First-principles data

Within r²SCAN+rVV10, the band of the O-H stretch of hydrogen-bonded OH bonded to Si (2 modes per cell) at the reacting site before the step Hf-O-H* + TiCl4 → Hf-O-TiCl3* + HCl (earlier: HfCl4 binds at O-H and loses Cl as HCl, then H2O replaces the grafted group's Cl with OH, releasing HCl (three times)) on α-cristobalite SiO2(101) with 4.9 single silanols per nm² (1.6 nm² cell) (remark: such values missed their lab check in r2SCAN+rVV10) is found to have a harmonic freq. (intensity-weighted avg.) of 3338 cm-1 and a harmonic frequency ω of the deuterated analog (D for H) of 2438 cm-1.